PET-OMat-S (machine-learned potential) gives MnP-type chromium(III) phosphide (-4.5% biaxial strain in the (100) plane, other dimensions held) an elastic strain energy of 69.48 meV atom⁻¹ and a mean in-plane normal stress in the tension-positive convention of -23.43 GPa.
rev-vdW-DF2 predicts that MoSe8Ti2V (P2/m) (on the lattice of MoVSn2Se8) has a D(E) averaged from about 0.4 eV below to about 0.4 eV above EF of 0.682 states/eV per atom, a spin polarization near the Fermi level of 43.17 % and a largest single-site spin moment (m_max) of 1.410 μ_B.
r²SCAN+D3(BJ) predicts that tin ditelluride (P6_3mc) has a mass per unit volume of 6.528 g/cm^3, a ⟨dNN⟩ of 2.964 angstrom, an a of 4.152 angstrom, a lattice parameter c of 12.74 angstrom and a mean bond length between the Te site and its 3 nearest neighbours of 2.966 angstrom.
r2SCAN predicts that ScRh6C2Te2 (Pm) has a D(E) averaged from about 0.4 eV below to about 0.4 eV above EF of 0.500 states/eV per atom.